r2SCAN+rVV10 predicts that a neutral H interstitial in TaMn2S6 (C2/m) (27-atom cell) has a maximum atomic displacement in the host lattice of 0.369 Å.
DFT-PBEsol predicts that neutral V<sub>B</sub> in La<sub>4</sub>B<sub>2</sub>N<sub>5</sub> (C2/m) (calculated in a cell of 33 atoms) has a maximum atomic displacement in the host lattice of 0.399 Å.
DFT-PBEsol gives a neutral S vacancy (4-fold site) in Nb4GaS8 (F-43m) (26-atom cell) a maximum atomic displacement in the host lattice of 0.621 Å.
DFT-r2SCAN predicts that neutral B<sub>i</sub> in barium rhodium boride BaRh<sub>2</sub>B<sub>2</sub> (I4/mmm) (calculated in a cell of 25 atoms) has a maximum atomic displacement in the host lattice of 0.452 Å.
DFT-r2SCAN predicts that neutral V<sub>C</sub> (site 5 of 5) in Si<sub>7</sub>C<sub>5</sub> (Pm) (calculated in a cell of 24 atoms) has a maximum atomic displacement in the host lattice of 0.327 Å.
DFT-r2SCAN gives neutral H<sub>i</sub> in Sc<sub>4</sub>AsSb<sub>3</sub> (Cmmm) (calculated in a cell of 32 atoms) a maximum atomic displacement in the host lattice of 0.204 Å.
r2SCAN+D3(BJ) predicts that a neutral H interstitial in Hf3ZrS7Te (Pm) (24-atom cell) has a maximum atomic displacement in the host lattice of 0.153 Å.
DFT-r2SCAN predicts that a neutral As interstitial in Al2AsBi (I-42d) (32-atom cell) has a maximum atomic displacement in the host lattice of 1.395 Å.
DFT-PBEsol gives a neutral O interstitial in FeIr2 (P21/m) (24-atom cell) a maximum atomic displacement in the host lattice of 0.248 Å.
DFT-PBEsol predicts that neutral Se<sub>i</sub> in Hg<sub>6</sub>ZnSe<sub>3</sub>Te<sub>4</sub> (Cm) (calculated in a cell of 42 atoms) has a maximum atomic displacement in the host lattice of 1.066 Å.
DFT-r2SCAN predicts that neutral In<sub>i</sub> in iridium indium selenide Ir<sub>4</sub>InSe<sub>8</sub> (I-4m2) (calculated in a cell of 26 atoms) has a maximum atomic displacement in the host lattice of 0.121 Å.
DFT-r2SCAN gives neutral O<sub>i</sub> in barium gold silicide Ba<sub>2</sub>Au<sub>3</sub>Si (Pmm2) (calculated in a cell of 24 atoms) a maximum atomic displacement in the host lattice of 0.923 Å.
DFT-PBEsol predicts that neutral P<sub>Cu</sub> in MgCuPI (Pmm2) (calculated in a cell of 32 atoms) has a maximum atomic displacement in the host lattice of 0.427 Å.
DFT-r2SCAN gives neutral V<sub>Ru</sub> in La<sub>2</sub>Ru<sub>2</sub>Al intermetallic (Immm) (calculated in a cell of 35 atoms) a maximum atomic displacement in the host lattice of 0.258 Å.
DFT-r2SCAN gives neutral F<sub>i</sub> in magnesium cadmium mercury telluride MgCd<sub>3</sub>Hg<sub>4</sub>Te<sub>8</sub> (Pmm2) (calculated in a cell of 32 atoms) a maximum atomic displacement in the host lattice of 0.465 Å.
DFT-r2SCAN gives neutral Ba<sub>i</sub> in barium indium vanadium fluoride BaInVF<sub>6</sub> (P3m1) (calculated in a cell of 27 atoms) a maximum atomic displacement in the host lattice of 3.965 Å.
DFT-r2SCAN gives neutral Cu<sub>i</sub> in K<sub>2</sub>YSbS<sub>4</sub> (P2/m) (calculated in a cell of 32 atoms) a maximum atomic displacement in the host lattice of 1.153 Å.
DFT-r2SCAN gives a neutral H interstitial in NaAg2AlF6 (R-3) (30-atom cell) a maximum atomic displacement in the host lattice of 1.109 Å.
DFT-r2SCAN predicts that neutral C<sub>i</sub> in MnCo<sub>5</sub>Al<sub>4</sub> intermetallic (P4/mmm) (calculated in a cell of 40 atoms) (remark: doubtful) has a maximum atomic displacement in the host lattice of 0.293 Å.
DFT-PBEsol gives a neutral H interstitial in CuCrO2 (C2/m) (32-atom cell) a maximum atomic displacement in the host lattice of 0.045 Å.
DFT-r2SCAN predicts that neutral V<sub>Bi</sub> in bismuth monophosphide (P2/m) (calculated in a cell of 32 atoms) has a maximum atomic displacement in the host lattice of 0.315 Å.
r2SCAN+D3(BJ) gives neutral O<sub>i</sub> in Ti<sub>3</sub>S<sub>5</sub>Te (P3m1) (calculated in a cell of 36 atoms) a maximum atomic displacement in the host lattice of 0.856 Å.
DFT-r2SCAN gives a neutral Cd vacancy in Cd4FeOSe4 (I-4) (30-atom cell) a maximum atomic displacement in the host lattice of 0.346 Å.
DFT-HSE06 predicts that neutral S<sub>i</sub> in Cd<sub>6</sub>SSe<sub>2</sub>Te<sub>3</sub> (P-4m2) (calculated in a cell of 24 atoms) has a maximum atomic displacement in the host lattice of 1.155 Å.
DFT-r2SCAN gives neutral V<sub>Si</sub> in yttrium platinum silicide Y<sub>2</sub>PtSi (Amm2) (calculated in a cell of 24 atoms) a maximum atomic displacement in the host lattice of 0.105 Å.
DFT-r2SCAN predicts that neutral O<sub>i</sub> in Ga<sub>8</sub>P<sub>3</sub>As<sub>5</sub> (R3m) (calculated in a cell of 48 atoms) has a maximum atomic displacement in the host lattice of 0.480 Å.
DFT-r2SCAN predicts that neutral Cu<sub>i</sub> in scandium sesquitelluride (P-1) (calculated in a cell of 30 atoms) has a maximum atomic displacement in the host lattice of 0.145 Å.
DFT-PBEsol gives neutral La<sub>i</sub> in La<sub>4</sub>PdNi intermetallic (P4/mcc) (calculated in a cell of 24 atoms) a maximum atomic displacement in the host lattice of 2.809 Å.
DFT-r2SCAN gives neutral V<sub>In</sub> (site 6 of 6) in In<sub>3</sub>N<sub>2</sub>As (Cm) (calculated in a cell of 36 atoms) a maximum atomic displacement in the host lattice of 2.382 Å.
DFT-r2SCAN predicts that neutral F<sub>i</sub> in matlockite-type BaFI (P4/nmm) (calculated in a cell of 24 atoms) has a maximum atomic displacement in the host lattice of 0.429 Å.
DFT-r2SCAN predicts that neutral Li<sub>i</sub> in cadmium zinc indium oxide CdZnIn<sub>4</sub>O<sub>8</sub> (C2/m) (calculated in a cell of 28 atoms) has a maximum atomic displacement in the host lattice of 0.492 Å.
DFT-HSE06 gives neutral Sn<sub>Se</sub> (7-fold site) in cesium strontium tin selenide Cs<sub>2</sub>SrSn<sub>2</sub>Se<sub>4</sub> (C2/m) (calculated in a cell of 27 atoms) a maximum atomic displacement in the host lattice of 0.183 Å.